Simulation summary

C6H2KN3O7 [P21/m]
functional: r2SCAN + SOC
Seebeck coefficient along the most conductive principal axis at 900 K without doping: 921 μV K⁻¹
undoped Seebeck coefficient along the third-best conducting direction at 900 K: -806 μV K⁻¹

Ta6FeAs2 [P-62m]
functional: r2SCAN + SOC
orbital moment μ_L of Fe for spins parallel to the c axis: 0.030 μB
Fe orbital moment for magnetization along the a axis: 0.032 μB

Y2Ru3Ir [R-3m]
functional: DFT-r2SCAN
electric field gradient V_zz at Ir: -16.9 ×10²¹ V/m²
(V_xx − V_yy)/V_zz at the Ir site: 0.00
Ir quadrupolar coupling magnitude: 334 MHz
position of the highest-frequency peak in the iridium NQR spectrum: 167 MHz

Ba2InOsO6 [Fm-3m]
functional: r2SCAN + SOC
magnetocrystalline anisotropy constant: 1.18 MJ/m³
MCA energy: 1.0 meV per magnetic atom